Relaxed structures from a DFT study of interstitial C near the interface of SiO2 on 4H-SiC(11-20)

They can include metastable forms and reference structures, such as a clean host or a free molecule. Learned potentials proposed many of the starting structures, and made any amorphous part.

A periodic cell (C81H4O57Si106, charge +1, net moment 1 μB), relaxed in r2SCAN:
248
Lattice="10.6618 0 0 0 10.0772 0 0.455 0.5969 26.1351" pbc="T T T"
C 8.11 2.098 0.517
C 2.815 2.067 0.618
C 6.434 9.498 0.609
Si 2.804 0.155 0.659
Si 8.132 0.194 0.706
Si 4.562 5.175 0.707
C 4.57 7.071 0.659
C 10.065 7.204 0.712
Si 6.365 7.603 0.658
Si 1.022 2.629 0.837
Si 6.336 2.706 0.774
C 0.942 4.515 0.772
C 6.334 4.579 0.795
Si 9.928 5.335 0.773
C 1.092 9.5 0.764
Si 1.195 7.656 0.868
Si 9.026 2.717 2.146
Si 5.459 0.136 2.162
Si 0.134 0.158 2.236
Si 3.708 2.662 2.206
C 3.694 4.544 2.237
C 7.285 7.091 2.212
Si 9.062 7.756 2.223
C 3.685 9.605 2.207
C 9.024 9.644 2.219
C 0.121 2.044 2.304
C 5.469 2.024 2.26
C 9.033 4.609 2.257
Si 1.922 5.153 2.291
Si 7.252 5.209 2.299
Si 3.731 7.701 2.256
C 1.993 7.021 2.357
C 2.802 2.05 3.749
C 8.139 2.076 3.72
C 6.367 9.603 3.72
Si 2.81 0.157 3.759
Si 8.136 0.182 3.756
Si 1.021 2.672 3.82
Si 6.359 2.67 3.787
C 1.025 4.553 3.817
C 6.358 4.56 3.805
Si 4.588 5.19 3.783
Si 9.917 5.203 3.802
C 4.623 7.088 3.774
C 9.926 7.104 3.772
Si 1.046 7.708 3.819
Si 6.391 7.72 3.761
C 1.038 9.597 3.767
Si 0.142 0.158 5.313
Si 5.474 0.156 5.285
C 0.135 2.049 5.339
C 5.472 2.049 5.316
Si 3.695 2.674 5.3
Si 9.025 2.683 5.296
C 3.696 4.564 5.316
C 9.027 4.57 5.326
Si 1.922 5.195 5.34
Si 7.252 5.198 5.333
C 1.932 7.089 5.342
C 7.264 7.094 5.303
Si 3.71 7.714 5.309
Si 9.034 7.724 5.311
C 3.699 9.602 5.294
C 9.023 9.615 5.295
Si 2.808 0.159 6.838
Si 8.136 0.164 6.838
C 2.803 2.053 6.837
C 8.134 2.058 6.837
C 4.595 7.091 6.84
C 9.923 7.097 6.848
Si 6.369 7.718 6.84
C 6.361 9.606 6.828
Si 1.026 2.678 6.872
Si 6.358 2.678 6.857
C 1.031 4.566 6.872
C 6.362 4.567 6.863
Si 4.588 5.197 6.854
Si 9.919 5.201 6.861
Si 1.038 7.719 6.867
C 1.03 9.606 6.85
C 5.467 2.055 8.394
C 10.796 2.058 8.411
Si 3.69 2.678 8.377
Si 9.021 2.682 8.387
C 3.697 4.566 8.39
C 9.029 4.571 8.392
Si 1.923 5.2 8.405
Si 7.254 5.2 8.396
C 1.927 7.095 8.397
C 7.259 7.095 8.376
Si 3.703 7.717 8.373
Si 9.033 7.722 8.384
C 3.694 9.605 8.373
C 9.023 9.611 8.378
Si 5.469 10.238 8.374
Si 10.799 10.241 8.391
C 2.794 2.051 9.905
C 8.127 2.059 9.927
Si 6.351 2.68 9.939
C 1.035 4.571 9.946
C 6.366 4.569 9.936
Si 4.59 5.197 9.926
Si 9.922 5.202 9.925
C 4.598 7.09 9.896
C 9.929 7.098 9.92
Si 1.038 7.724 9.929
Si 6.373 7.721 9.908
C 1.021 9.615 9.931
C 6.355 9.61 9.915
Si 2.799 10.236 9.91
Si 8.131 10.241 9.915
Si 1.02 2.684 9.953
Si 3.674 2.675 11.434
C 7.287 7.097 11.436
Si 3.709 7.707 11.421
C 3.686 9.597 11.445
C 5.45 2.06 11.485
C 10.778 2.076 11.516
Si 9.008 2.686 11.465
C 3.7 4.557 11.463
C 9.038 4.574 11.462
Si 1.933 5.206 11.481
Si 7.261 5.201 11.466
C 1.934 7.099 11.461
Si 9.056 7.73 11.456
C 9.016 9.617 11.453
Si 5.451 10.246 11.45
Si 10.79 10.254 11.472
C 2.739 2.032 12.914
C 4.655 7.029 12.892
Si 6.39 7.732 12.94
C 8.089 2.043 13.003
Si 6.334 2.683 13.043
C 6.38 4.564 13.027
Si 4.599 5.152 13.004
Si 9.948 5.227 12.977
C 9.957 7.109 13.007
Si 1.074 7.742 13.007
C 1.006 9.618 13.011
C 6.317 9.623 12.982
Si 2.775 10.232 12.971
Si 8.092 10.222 12.983
Si 1.022 2.724 13.065
C 1.081 4.621 13.059
Si 3.566 2.587 14.439
Si 3.862 7.68 14.379
C 3.742 9.525 14.448
Si 8.974 2.727 14.451
C 9.032 4.607 14.496
Si 7.275 5.29 14.51
C 7.264 7.148 14.488
C 2.079 7.214 14.533
Si 9.022 7.699 14.528
C 8.99 9.554 14.468
Si 10.696 10.221 14.506
C 5.356 2.035 14.576
C 10.721 2.038 14.592
C 3.719 4.495 14.591
Si 1.991 5.328 14.605
Si 5.465 10.216 14.571
H 8.497 9.935 15.371
H 2.864 2.085 15.635
O 4.745 7.26 15.73
O 0.964 5.072 15.846
O 6.202 9.448 15.835
O 3.069 9.53 15.764
O 5.461 2.687 15.897
O 6.405 5.008 15.877
Si 10.015 5.318 15.923
O 9.7 6.929 15.866
Si 6.289 7.798 15.936
Si 1.81 8.455 15.916
O 0.561 9.48 15.869
O 8.456 2.335 15.985
O 0.348 2.428 16.007
Si 4.961 4.274 15.995
Si 9.695 2.81 16.943
O 9.612 4.426 17.239
O 4.257 4.574 17.424
O 6.945 7.4 17.375
O 1.792 7.743 17.361
O 9.706 2.082 18.368
Si 7.169 8.069 18.828
Si 1.719 8.164 18.893
O 8.601 8.829 18.886
Si 4.357 4.415 19.009
O 5.893 9.045 19
O 0.531 9.198 19.203
O 5.904 4.264 19.398
O 3.211 8.574 19.363
O 3.453 3.193 19.551
O 4.252 0.786 19.655
O 3.761 5.711 19.793
O 1.397 6.872 19.834
Si 9.198 2.086 19.884
Si 9.757 9.224 19.944
Si 4.569 9.303 19.851
O 7.679 2.517 20.058
O 7.202 7.075 20.093
O 1.691 1.482 20.449
Si 3.298 1.828 20.378
O 9.46 0.631 20.492
Si 6.764 3.701 20.639
Si 2.582 6.27 20.721
O 10.161 2.973 20.864
O 7.672 4.858 21.277
O 9.787 8.4 21.328
O 4.84 8.876 21.388
Si 0.791 2.285 21.502
Si 7.205 6.373 21.548
O 1.753 3.773 21.567
C 1.53 4.955 21.568
O 5.766 3.216 21.78
O 3.647 1.836 21.954
O 3.121 7.046 22.005
O 5.698 6.484 22.15
Si 4.594 7.637 22.397
Si 5.01 2.186 22.75
O 8.2 6.975 22.664
Si 9.045 8.348 22.775
O 5.914 0.894 22.988
O 0.86 1.837 23.029
O 8.012 9.55 23.086
Si 7.219 0.621 23.919
O 8.083 1.999 23.911
O 4.567 8.063 23.931
O 10.183 8.296 23.926
O 10.074 3.672 24.031
O 4.614 2.891 24.123
Si 0.82 2.928 24.27
O 2.213 3.792 24.284
O 7.62 4.542 24.407
Si 8.645 3.272 24.749
Si 3.631 3.612 25.165
Si 4.012 8.4 25.407
Si 10.322 8.971 25.391
O 6.495 10.426 25.366
O 4.254 5.08 25.532
Si 7.784 5.768 25.498
O 7.473 7.394 25.452
O 0.983 9.953 25.528
O 3.894 10.034 25.506
O 9.158 10.1 25.502
H 6.033 2.848 25.747
O 9.398 5.607 25.661
O 2.521 7.764 25.672
O 0.708 2.394 25.769
H 1.933 5.493 26.034

A periodic cell (C81H4O57Si106, charge +1, net moment 1 μB), relaxed in r2SCAN:
248
Lattice="10.6618 0 0 0 10.0772 0 0.455 0.5969 26.1351" pbc="T T T"
C 8.1 2.143 0.524
Si 2.807 0.181 0.62
C 2.823 2.104 0.582
C 6.414 9.545 0.627
Si 8.112 0.245 0.732
Si 4.569 5.214 0.722
C 4.552 7.103 0.655
Si 6.343 7.646 0.659
Si 1.019 2.657 0.772
Si 6.326 2.75 0.773
C 0.933 4.553 0.781
C 6.334 4.621 0.822
Si 9.923 5.373 0.803
C 10.061 7.241 0.794
C 1.093 9.536 0.769
Si 1.188 7.69 0.905
Si 9.021 2.753 2.144
Si 0.128 0.195 2.234
Si 5.445 0.172 2.172
Si 3.697 2.691 2.186
C 3.686 4.574 2.239
C 7.271 7.13 2.217
C 3.675 9.639 2.194
C 9.015 9.682 2.236
C 0.119 2.077 2.262
C 5.461 2.059 2.257
C 9.026 4.641 2.277
Si 1.914 5.182 2.292
Si 7.25 5.246 2.314
Si 3.724 7.736 2.253
Si 9.046 7.794 2.263
C 1.993 7.051 2.381
Si 2.801 0.188 3.749
C 2.794 2.08 3.738
C 8.133 2.108 3.722
C 6.358 9.636 3.727
Si 8.127 0.217 3.766
Si 1.013 2.701 3.796
Si 6.351 2.703 3.784
C 1.018 4.581 3.819
C 6.349 4.592 3.814
Si 4.579 5.22 3.782
Si 9.912 5.233 3.814
C 4.616 7.119 3.774
C 9.918 7.134 3.799
Si 1.039 7.739 3.83
Si 6.38 7.752 3.766
C 1.029 9.628 3.768
Si 0.134 0.187 5.311
Si 5.465 0.185 5.286
C 0.128 2.077 5.325
C 5.463 2.078 5.314
Si 3.686 2.702 5.29
Si 9.018 2.712 5.294
C 3.689 4.591 5.315
C 9.019 4.597 5.334
Si 1.916 5.221 5.339
Si 7.244 5.226 5.336
C 1.926 7.116 5.349
C 7.256 7.122 5.308
Si 3.702 7.742 5.307
Si 9.026 7.753 5.325
C 3.69 9.631 5.29
C 9.015 9.643 5.303
Si 2.8 0.184 6.833
Si 8.129 0.19 6.841
C 2.796 2.078 6.83
C 8.127 2.083 6.837
C 4.588 7.117 6.838
Si 6.361 7.744 6.84
C 1.022 9.632 6.85
C 6.353 9.632 6.83
Si 1.019 2.703 6.86
Si 6.35 2.703 6.852
C 1.024 4.59 6.87
C 6.355 4.592 6.864
Si 4.581 5.222 6.85
Si 9.913 5.226 6.862
C 9.918 7.122 6.857
Si 1.031 7.744 6.868
C 5.46 2.077 8.39
C 10.789 2.08 8.403
Si 3.683 2.7 8.37
Si 9.015 2.705 8.382
C 3.692 4.588 8.386
C 9.023 4.592 8.392
Si 1.918 5.222 8.4
Si 7.249 5.224 8.392
C 1.923 7.117 8.395
C 7.254 7.118 8.375
Si 3.698 7.739 8.369
Si 9.027 7.745 8.386
C 3.687 9.627 8.372
C 9.016 9.633 8.38
Si 5.462 10.26 8.373
Si 10.792 10.264 8.389
C 2.788 2.07 9.899
C 8.121 2.078 9.922
Si 1.015 2.703 9.945
Si 6.347 2.701 9.93
C 1.031 4.589 9.939
C 6.362 4.588 9.931
Si 4.587 5.217 9.918
Si 9.92 5.223 9.919
C 4.595 7.11 9.892
C 9.926 7.117 9.918
Si 1.035 7.743 9.923
Si 6.369 7.74 9.906
C 1.016 9.634 9.93
C 6.349 9.63 9.914
Si 2.793 10.255 9.909
Si 8.126 10.26 9.915
Si 3.67 2.692 11.425
C 1.933 7.114 11.448
C 7.286 7.114 11.432
Si 3.707 7.724 11.415
C 3.682 9.614 11.447
Si 5.446 10.261 11.448
C 5.445 2.076 11.477
C 10.775 2.091 11.511
Si 9.005 2.704 11.457
C 3.699 4.573 11.455
C 9.037 4.59 11.454
Si 1.932 5.221 11.469
Si 7.262 5.219 11.456
Si 9.054 7.747 11.453
C 9.011 9.633 11.452
Si 10.785 10.27 11.472
C 2.739 2.044 12.91
C 4.658 7.045 12.883
Si 6.391 7.747 12.938
C 8.085 2.055 12.995
Si 6.332 2.699 13.023
C 1.084 4.63 13.044
C 6.382 4.577 13.015
Si 4.603 5.169 12.992
Si 9.954 5.242 12.966
C 9.957 7.124 13
Si 1.075 7.754 12.992
C 1.002 9.63 13.009
C 6.312 9.638 12.981
Si 2.769 10.243 12.977
Si 8.091 10.236 12.984
Si 1.019 2.735 13.059
Si 3.563 2.608 14.432
Si 8.977 2.74 14.439
Si 3.864 7.686 14.372
C 9.042 4.62 14.477
Si 7.293 5.306 14.489
C 2.083 7.213 14.497
C 7.266 7.166 14.487
Si 9.025 7.712 14.524
C 3.727 9.534 14.465
C 8.991 9.568 14.47
Si 10.704 10.22 14.518
C 5.359 2.044 14.572
C 10.724 2.041 14.591
C 3.729 4.508 14.581
Si 1.995 5.335 14.586
Si 5.462 10.225 14.571
H 8.496 9.946 15.373
H 2.876 2.096 15.634
O 4.751 7.262 15.715
O 0.965 5.07 15.819
O 3.058 9.492 15.781
O 6.198 9.465 15.833
O 5.486 2.702 15.865
O 6.44 5.013 15.856
Si 10.02 5.327 15.911
O 9.7 6.936 15.857
Si 6.286 7.816 15.94
Si 1.799 8.4 15.918
O 0.563 9.449 15.871
O 0.338 2.439 15.999
O 8.447 2.354 15.963
Si 4.988 4.301 15.975
Si 9.68 2.825 16.935
O 9.608 4.441 17.222
O 1.749 7.526 17.269
O 4.353 4.617 17.413
O 6.913 7.464 17.4
O 9.661 2.077 18.338
Si 1.837 7.796 18.846
Si 7.163 8.102 18.864
O 8.657 8.784 18.89
Si 4.552 4.277 18.968
O 3.405 8.058 19.122
O 0.725 8.985 19.09
O 5.927 9.107 19.149
O 3.956 2.831 19.281
O 6.122 4.281 19.332
O 3.738 10.445 19.628
Si 9.941 9.244 19.74
O 1.456 6.552 19.819
Si 4.46 9.046 19.834
Si 9.298 2.113 19.904
O 3.779 5.348 19.875
O 7.197 7.053 20.08
Si 3.289 1.75 20.246
O 7.748 2.411 20.181
O 1.691 1.969 20.254
O 9.673 0.612 20.38
Si 6.861 3.674 20.639
O 10.151 3.176 20.753
Si 2.496 5.723 20.774
Si 0.993 2.986 21.303
O 1.731 4.423 21.332
O 7.743 4.85 21.296
O 4.62 8.637 21.386
Si 7.191 6.339 21.525
C 10.252 8.562 21.535
O 5.784 3.268 21.745
O 3.698 1.806 21.805
O 0.736 8.438 21.839
O 3.07 6.585 22.022
O 5.723 6.402 22.192
Si 4.438 7.38 22.389
O 8.244 7.028 22.549
Si 4.978 2.236 22.672
O 1.022 2.331 22.789
O 5.887 0.953 22.985
Si 8.959 8.382 22.985
O 7.946 9.59 23.169
Si 7.158 0.716 23.95
O 8.075 2.053 23.927
O 4.413 7.921 23.903
O 4.53 2.931 24.04
O 10.041 3.796 24.045
O 10.049 8.194 24.139
Si 0.862 3.162 24.17
O 2.224 4.054 24.336
O 7.603 4.597 24.43
Si 8.648 3.331 24.754
Si 3.635 3.697 25.13
O 7.442 7.435 25.442
Si 3.96 8.372 25.38
O 6.462 10.511 25.4
O 4.32 5.124 25.53
Si 7.768 5.81 25.525
Si 10.292 9.001 25.509
O 0.958 9.971 25.547
O 3.868 10.011 25.475
O 9.143 10.143 25.544
O 0.762 2.474 25.634
H 6.016 2.919 25.737
O 9.379 5.678 25.697
O 2.472 7.764 25.708
H 1.91 5.551 26.045

A periodic cell (C81H4O57Si106, charge +2), relaxed in r2SCAN:
248
Lattice="10.6618 0 0 0 10.0772 0 0.455 0.5969 26.1351" pbc="T T T"
C 8.089 2.127 0.521
Si 2.808 0.19 0.609
C 2.825 2.116 0.574
C 4.569 7.11 0.628
Si 4.566 5.22 0.721
C 1.091 9.536 0.749
C 6.391 9.591 0.679
Si 8.111 0.246 0.768
Si 1.02 2.661 0.777
Si 6.317 2.749 0.774
C 0.941 4.557 0.785
C 6.342 4.641 0.806
Si 9.934 5.369 0.799
C 10.062 7.24 0.763
Si 6.292 7.729 0.768
Si 1.191 7.689 0.893
Si 0.133 0.198 2.234
Si 5.438 0.19 2.234
Si 3.694 2.699 2.19
Si 9.024 2.751 2.152
C 3.695 4.584 2.236
C 7.284 7.137 2.202
C 3.674 9.649 2.191
C 9.02 9.682 2.25
C 0.121 2.079 2.262
C 5.463 2.073 2.263
C 9.028 4.645 2.266
Si 1.918 5.186 2.298
Si 7.257 5.248 2.316
Si 3.722 7.751 2.265
Si 9.07 7.801 2.259
C 1.998 7.058 2.368
C 2.797 2.086 3.737
C 8.137 2.111 3.722
Si 2.8 0.194 3.759
Si 8.136 0.22 3.788
Si 1.016 2.703 3.805
Si 6.358 2.71 3.798
C 1.023 4.585 3.818
C 6.356 4.601 3.808
Si 4.583 5.224 3.791
Si 9.918 5.233 3.818
C 4.621 7.125 3.77
C 9.924 7.135 3.79
Si 1.046 7.743 3.834
Si 6.379 7.763 3.79
C 1.032 9.631 3.764
C 6.363 9.641 3.752
Si 0.14 0.189 5.322
Si 5.468 0.191 5.314
C 0.135 2.078 5.328
C 5.47 2.083 5.318
Si 3.69 2.705 5.302
Si 9.025 2.713 5.306
C 3.695 4.595 5.316
C 9.026 4.599 5.332
Si 1.92 5.222 5.349
Si 7.252 5.227 5.345
C 1.93 7.118 5.347
C 7.264 7.123 5.306
Si 3.704 7.747 5.319
Si 9.035 7.755 5.333
C 3.694 9.635 5.292
C 9.022 9.644 5.311
Si 2.804 0.185 6.847
C 2.803 2.079 6.834
C 8.134 2.083 6.842
C 4.594 7.117 6.839
C 6.359 9.632 6.842
Si 8.135 0.19 6.858
Si 1.026 2.703 6.873
Si 6.357 2.704 6.867
C 1.031 4.59 6.873
C 6.361 4.593 6.866
Si 4.587 5.222 6.861
Si 9.919 5.225 6.873
C 9.923 7.121 6.858
Si 1.037 7.744 6.877
Si 6.366 7.745 6.853
C 1.028 9.632 6.853
C 5.468 2.076 8.398
C 10.797 2.078 8.41
Si 3.69 2.698 8.383
Si 9.023 2.703 8.397
C 3.699 4.586 8.39
C 9.03 4.59 8.397
Si 1.924 5.219 8.411
Si 7.256 5.221 8.403
C 1.928 7.115 8.398
C 7.26 7.116 8.379
Si 3.703 7.738 8.38
Si 9.033 7.742 8.398
C 3.693 9.626 8.378
C 9.023 9.631 8.388
Si 5.468 10.259 8.391
Si 10.799 10.262 8.401
C 2.797 2.067 9.908
C 8.13 2.074 9.932
Si 6.354 2.696 9.947
C 1.038 4.584 9.947
C 6.369 4.584 9.937
Si 4.594 5.213 9.929
Si 9.926 5.217 9.932
C 4.601 7.106 9.897
C 9.931 7.112 9.925
Si 1.04 7.739 9.934
Si 6.374 7.737 9.917
C 1.022 9.63 9.938
C 6.356 9.626 9.925
Si 2.799 10.252 9.922
Si 8.132 10.256 9.93
Si 1.023 2.698 9.959
Si 3.679 2.685 11.441
C 7.291 7.109 11.44
Si 3.712 7.719 11.424
C 5.455 2.072 11.489
C 10.783 2.085 11.521
Si 9.013 2.696 11.474
C 3.705 4.567 11.461
C 9.044 4.583 11.465
Si 1.939 5.213 11.482
Si 7.268 5.212 11.469
C 1.938 7.107 11.456
Si 9.059 7.739 11.466
C 3.688 9.608 11.455
C 9.017 9.626 11.464
Si 5.452 10.258 11.463
Si 10.791 10.264 11.485
C 2.747 2.036 12.921
C 4.664 7.037 12.889
Si 6.395 7.743 12.947
C 8.097 2.047 13.01
Si 6.342 2.689 13.048
C 6.39 4.571 13.024
Si 4.609 5.161 13.001
Si 9.96 5.228 12.981
C 9.961 7.112 13.013
Si 1.078 7.744 13
C 1.009 9.62 13.022
C 6.317 9.633 12.996
Si 2.776 10.236 12.988
Si 8.095 10.228 12.997
Si 1.03 2.724 13.073
C 1.089 4.62 13.056
Si 3.576 2.594 14.445
Si 3.866 7.678 14.376
Si 8.985 2.723 14.46
C 9.048 4.602 14.497
Si 7.299 5.296 14.497
C 2.085 7.2 14.506
C 7.272 7.156 14.495
Si 9.031 7.697 14.538
C 3.736 9.521 14.472
C 8.996 9.554 14.482
Si 10.706 10.21 14.527
C 5.365 2.042 14.581
C 10.733 2.027 14.607
C 3.733 4.501 14.586
Si 1.999 5.321 14.597
Si 5.46 10.223 14.587
H 8.497 9.934 15.382
H 2.877 2.091 15.643
O 4.75 7.252 15.724
O 0.972 5.054 15.836
O 3.056 9.485 15.791
O 5.478 2.706 15.894
O 6.449 5.016 15.866
Si 10.025 5.3 15.931
O 9.698 6.912 15.88
Si 6.284 7.803 15.938
Si 1.8 8.397 15.905
O 0.557 9.439 15.891
O 6.2 9.452 15.851
O 8.464 2.327 15.993
O 0.358 2.405 16.026
Si 4.997 4.3 15.971
Si 9.703 2.784 16.959
O 9.634 4.4 17.254
O 1.738 7.54 17.279
O 4.368 4.67 17.41
O 6.901 7.445 17.416
O 9.689 2.002 18.368
Si 1.922 7.798 18.831
O 8.727 8.759 18.801
Si 4.573 4.282 18.942
Si 7.202 8.095 18.85
O 3.482 8.068 19.093
O 3.922 2.853 19.222
O 0.819 8.995 19.191
O 6.002 9.126 19.188
O 6.144 4.24 19.316
Si 9.982 9.289 19.602
O 3.795 10.46 19.632
O 1.52 6.571 19.826
Si 4.518 9.064 19.83
Si 9.317 2.051 19.933
O 3.836 5.345 19.904
O 7.304 7.101 20.114
Si 3.292 1.768 20.199
O 1.685 1.929 20.227
O 7.771 2.37 20.204
O 9.678 0.521 20.436
Si 6.891 3.655 20.622
O 10.162 3.107 20.794
Si 2.537 5.695 20.779
O 10.077 8.065 21.078
Si 1.022 2.947 21.302
O 1.745 4.396 21.293
O 7.764 4.853 21.265
O 4.619 8.644 21.386
Si 7.184 6.327 21.524
C 10.539 7.166 21.628
O 5.827 3.274 21.749
O 3.674 1.901 21.76
O 3.049 6.595 22.031
O 5.692 6.38 22.137
Si 4.431 7.379 22.373
O 8.164 6.981 22.648
Si 4.934 2.306 22.655
O 1.079 2.313 22.795
O 5.753 0.986 23.044
O 7.549 9.396 23.462
Si 8.294 8.049 23.824
O 8.037 1.943 23.924
O 4.439 7.911 23.895
Si 6.977 0.722 24.039
O 4.502 3.032 24.008
O 10.013 3.701 24.015
O 9.88 8.254 24.096
Si 0.862 3.14 24.168
O 2.187 4.086 24.347
O 7.607 4.493 24.416
Si 8.642 3.214 24.741
Si 3.606 3.738 25.131
O 7.522 7.366 25.195
Si 3.952 8.376 25.36
O 6.353 0.587 25.538
O 4.299 5.163 25.53
Si 7.799 5.679 25.504
Si 10.304 9.017 25.479
O 0.963 9.982 25.505
O 3.849 10.008 25.456
O 0.762 2.473 25.642
O 9.116 10.117 25.585
H 5.983 2.987 25.735
O 9.403 5.652 25.671
O 2.475 7.756 25.693
H 1.915 5.557 26.05

A periodic cell (C81H4O57Si106, charge +2), relaxed in r2SCAN:
248
Lattice="10.6618 0 0 0 10.0772 0 0.455 0.5969 26.1351" pbc="T T T"
C 8.087 2.17 0.524
Si 2.812 0.218 0.601
C 2.829 2.148 0.557
C 4.566 7.149 0.617
Si 4.561 5.265 0.73
Si 6.293 7.766 0.738
C 6.385 9.633 0.663
Si 8.106 0.286 0.766
Si 1.017 2.684 0.756
Si 6.315 2.792 0.774
C 0.932 4.582 0.775
C 6.335 4.686 0.798
Si 9.928 5.402 0.8
C 10.065 7.274 0.77
C 1.096 9.568 0.756
Si 1.194 7.718 0.89
Si 9.019 2.778 2.149
Si 0.13 0.219 2.234
Si 5.435 0.215 2.226
C 0.117 2.101 2.247
Si 3.69 2.722 2.182
C 3.689 4.607 2.238
C 7.277 7.169 2.189
C 3.671 9.673 2.187
C 9.014 9.708 2.249
C 5.459 2.099 2.257
C 9.021 4.671 2.266
Si 1.911 5.205 2.293
Si 7.25 5.278 2.309
Si 3.72 7.775 2.256
Si 9.064 7.826 2.257
C 1.996 7.077 2.365
C 2.79 2.099 3.729
C 8.13 2.126 3.72
C 6.356 9.656 3.747
Si 2.793 0.207 3.753
Si 8.128 0.235 3.786
Si 1.008 2.716 3.795
Si 6.351 2.725 3.793
C 1.013 4.597 3.814
C 6.348 4.617 3.803
Si 4.574 5.237 3.79
Si 9.908 5.247 3.818
C 4.613 7.139 3.765
C 9.915 7.149 3.791
Si 1.038 7.755 3.83
Si 6.372 7.778 3.781
C 1.024 9.643 3.764
Si 0.129 0.191 5.319
Si 5.457 0.194 5.308
C 0.124 2.081 5.319
C 5.459 2.087 5.313
Si 3.679 2.708 5.295
Si 9.014 2.717 5.303
C 3.683 4.598 5.313
C 9.014 4.603 5.332
Si 1.908 5.225 5.346
Si 7.241 5.231 5.342
C 1.918 7.12 5.346
C 7.253 7.127 5.302
Si 3.694 7.75 5.314
Si 9.024 7.758 5.332
C 3.683 9.638 5.288
C 9.011 9.647 5.31
Si 2.79 0.178 6.842
C 2.789 2.071 6.828
C 8.12 2.076 6.838
C 4.579 7.11 6.837
Si 6.352 7.738 6.849
C 6.345 9.626 6.838
Si 8.121 0.182 6.855
Si 1.012 2.695 6.868
Si 6.343 2.698 6.863
C 1.016 4.583 6.872
C 6.347 4.586 6.863
Si 4.572 5.215 6.859
Si 9.905 5.218 6.874
C 9.908 7.114 6.86
Si 1.022 7.736 6.878
C 1.014 9.624 6.852
C 5.45 2.059 8.393
C 10.78 2.06 8.405
Si 3.672 2.681 8.378
Si 9.005 2.685 8.394
C 3.681 4.569 8.386
C 9.012 4.573 8.399
Si 1.906 5.201 8.412
Si 7.238 5.204 8.402
C 1.91 7.097 8.403
C 7.242 7.098 8.377
Si 3.685 7.721 8.379
Si 9.016 7.724 8.4
C 3.675 9.608 8.375
C 9.005 9.612 8.388
Si 5.45 10.242 8.386
Si 10.781 10.243 8.398
C 2.776 2.039 9.901
C 8.109 2.045 9.929
Si 6.334 2.669 9.944
C 1.016 4.556 9.949
C 6.348 4.557 9.934
Si 4.572 5.185 9.925
Si 9.905 5.188 9.938
C 4.579 7.079 9.897
C 9.91 7.083 9.932
Si 1.018 7.71 9.941
Si 6.353 7.71 9.914
C 1 9.601 9.935
C 6.334 9.598 9.922
Si 2.778 10.224 9.918
Si 8.111 10.226 9.928
Si 1.003 2.67 9.955
Si 3.656 2.648 11.434
C 7.264 7.071 11.439
Si 3.687 7.683 11.425
C 5.432 2.034 11.486
C 10.759 2.045 11.518
Si 8.989 2.656 11.471
C 3.681 4.529 11.455
C 9.019 4.543 11.474
Si 1.915 5.175 11.486
Si 7.243 5.175 11.468
C 1.913 7.068 11.47
Si 9.034 7.697 11.474
C 3.662 9.572 11.454
C 8.992 9.584 11.464
Si 5.427 10.22 11.459
Si 10.767 10.222 11.479
C 2.721 1.989 12.912
C 4.628 6.996 12.894
Si 6.364 7.696 12.944
C 8.068 1.991 13.005
Si 6.313 2.643 13.047
C 6.362 4.525 13.02
Si 4.579 5.119 12.992
Si 9.933 5.172 12.996
C 9.933 7.054 13.029
Si 1.05 7.689 13.021
C 0.982 9.563 13.012
C 6.284 9.587 12.994
Si 2.747 10.188 12.987
Si 8.064 10.169 12.996
Si 1.01 2.676 13.065
C 1.062 4.572 13.065
Si 3.548 2.548 14.435
Si 8.957 2.649 14.45
Si 3.822 7.63 14.385
C 9.014 4.522 14.522
Si 7.268 5.237 14.497
C 7.244 7.094 14.484
C 3.695 9.474 14.481
C 8.964 9.483 14.482
Si 10.673 10.14 14.499
C 5.334 1.995 14.582
C 10.707 1.952 14.582
C 3.701 4.452 14.561
Si 1.966 5.266 14.615
C 2.042 7.149 14.558
Si 9.003 7.621 14.559
Si 5.424 10.174 14.585
H 8.469 9.868 15.381
H 2.843 2.051 15.631
O 4.718 7.197 15.715
O 3.027 9.443 15.807
O 6.173 9.395 15.834
O 5.428 2.665 15.9
Si 4.954 4.266 15.948
O 0.941 4.955 15.857
O 6.421 4.953 15.866
O 9.654 6.801 15.907
Si 6.253 7.742 15.917
O 0.521 9.409 15.879
O 8.448 2.19 15.987
O 0.36 2.254 16.03
Si 9.993 5.187 15.969
Si 1.765 8.364 15.965
Si 9.7 2.607 16.927
O 9.644 4.199 17.292
O 4.259 4.728 17.316
O 6.877 7.38 17.379
O 1.634 7.631 17.405
O 9.638 1.677 18.37
O 8.213 9.366 18.419
Si 7.006 8.275 18.711
Si 4.356 4.647 18.899
Si 1.457 8.125 18.925
O 5.552 8.908 18.959
O 10.867 9.197 18.954
Si 9.525 10.019 19.03
O 2.845 8.805 19.327
O 3.751 3.256 19.362
O 5.898 4.713 19.37
O 3.493 5.815 19.595
O 4.181 0.818 19.719
O 7.664 2.808 19.835
Si 4.275 9.309 19.843
Si 9.124 2.22 19.971
O 1.188 6.926 19.99
O 7.457 7.507 20.058
O 1.699 2.011 20.239
Si 3.326 2.033 20.27
O 9.221 0.671 20.457
Si 6.781 3.999 20.509
O 10.126 3.229 20.656
Si 2.318 5.983 20.702
O 1.651 4.574 21.148
O 7.751 5.129 21.1
Si 0.987 3.1 21.22
Si 7.245 6.627 21.396
O 4.466 8.835 21.373
O 5.911 3.401 21.705
O 3.643 2.197 21.843
O 5.717 6.637 21.945
O 3.034 6.68 21.987
C 1.123 9.452 22.041
Si 4.394 7.518 22.305
O 8.221 7.127 22.578
O 1 2.482 22.713
Si 4.994 2.484 22.653
O 1.924 9.559 22.825
O 5.769 1.125 23.015
O 7.539 9.478 23.471
Si 8.328 8.14 23.788
O 8.058 2.009 23.924
O 4.441 7.947 23.866
Si 6.973 0.806 24.029
O 4.622 3.198 24.028
O 10.008 3.799 24.039
Si 0.856 3.228 24.142
O 9.901 8.313 24.108
O 2.217 4.118 24.311
O 7.599 4.549 24.411
Si 8.642 3.281 24.751
Si 3.624 3.8 25.127
O 7.525 7.426 25.162
Si 3.948 8.405 25.334
O 3.851 10.038 25.447
O 6.349 0.663 25.531
Si 7.787 5.745 25.489
Si 10.305 9.06 25.491
O 0.963 10.023 25.523
O 0.774 2.515 25.598
O 4.263 5.237 25.552
O 9.124 10.167 25.59
H 5.985 3.033 25.738
O 9.387 5.704 25.68
O 2.473 7.79 25.685
H 1.908 5.591 26.045
